DFT results

Ag$_3$P$_{11}$ (space group Cm), -4.5% biaxial strain in (001), no Poisson relaxation
functional: mTASK
reciprocal of the direction-averaged inverse hole effective mass: 0.296 m_0

Cs$_2$NaP (space group P6$_3$/mmc)
functional: vdW-DF3-opt2
bulk modulus B: 12 GPa

Ir$_7$RhNi$_2$ (space group P3m1), ε = +3% along [0001], all other strain components zero
functional: DFT (r2SCAN)
calculated energy band gap: 0.00 eV

MgCoSn (space group P4/nmm)
functional: PET-OMat-S (machine-learned potential)
heat of formation: -0.13 eV per atom